DFT results

Task: estimate the r2SCAN meta-GGA result for tetragonal MgIn2GeN4 [I-42m, no. 121].
Answer: G 70 GPa and E 181 GPa

Q: What does HSE06 hybrid DFT give for hexagonal Cs2Nb3Sb3 [P-6m2, no. 187]?
A: The computed energy gap is 0.0 eV.

Q: What does an optimally tuned hybrid with spin-orbit coupling give for orthorhombic ordered BeSn0.5Si0.5P2 [Pmn21, no. 31]?
A: The computed energy gap is 1.4 eV.

Task: estimate the HSE06 hybrid DFT result for orthorhombic MnGeO4 [Cmmm, no. 65].
Answer: computed min. direct gap 2.19 eV